First-principles data

r²SCAN+U run on monoclinic Co₂(PO₄)Cl (space group No. 15) finished: electric field gradient V_zz at P = -2.45 ×10²¹ V/m², asymmetry parameter of the electric field gradient at P = 0.52, electric field gradient V_zz at Cl = 5.59 ×10²¹ V/m², asymmetry parameter of the electric field gradient at Cl = 0.46, modulus of the chlorine nuclear quadrupole coupling e²Qq/h = 11.0 MHz, highest Cl NQR frequency = 5.72 MHz
r2SCAN run on monoclinic Zr₂AuAl₂ (space group No. 12) finished: elastic constant C11 = 231 GPa, elastic constant C12 = 99.8 GPa, elastic constant C13 = 74.5 GPa, elastic constant C22 = 179 GPa, elastic constant C23 = 99.4 GPa, elastic constant C33 = 187 GPa
r2SCAN run on monoclinic Sc₄Mn₂Ga₃C₃ (space group No. 15) finished: average QTAIM charge of Sc = 1.62 e, average QTAIM charge of Mn = 0.79 e, average QTAIM charge of Ga = -0.82 e, average QTAIM charge of C = -1.86 e
r2SCAN run on orthorhombic LaCu₆Al₆ (space group No. 71) finished: interband contribution to ε_2 at 0.5 eV = 74, interband contribution to ε_2 at 0.75 eV = 35, interband contribution to ε_2 at 1 eV = 26, interband contribution to ε_2 at 1.25 eV = 27, interband contribution to ε_2 at 1.5 eV = 24, interband contribution to ε_2 at 2 eV = 24